Computed values

Crystal & System & Method & Remark & Core-level Mg 2p3/2 binding energy (from the vacuum level of the adsorbate-free surface, calibrated to one measured line) [eV] \\
\hline
clean MgO(100) surface & surface Mg atom (bonded to 5 O, and to Cl of the adsorbate; 0.1 Å above the adsorbate-free surface's top heavy atom; one of 3 alike) beside intact adsorbed Si2Cl6, coverage 0.71 × 10¹⁴ cm⁻² & HSE06 ΔSCF on r²SCAN+rVV10 geometries & its lab check passed, but had no case like this; its calibration, in a metal, may not carry over; a bond of the surface opens & 53.95 \\